Calculated properties

When YMn7O12 in Im-3 is calculated with DFT (r2SCAN), the O local moment is 0.04 μB. Measurements on SrCoO3 (Pm-3m) find an ordered moment of 2.5 μB (cubic perovskite, single crystal, for Co, high-pressure synthesis). We ran DFT (r2SCAN) on cubic perovskite strontium cobaltite in No. 221 and found that its Co local moment is 2.28 μB and its O local moment is 0.19 μB. When Ca<sub>2</sub>MnAlO<sub>5</sub> in No. 46 is calculated with r2SCAN+U, the Mn local moment is 3.36 μB. We ran r2SCAN+rVV10 on Ba<sub>2</sub>NiP in No. 44 and found that its Ni local moment is 0.09 μB. We ran DFT (r2SCAN) on LiV2O4 in Fd-3m and found that its V local moment is 1.17 μB.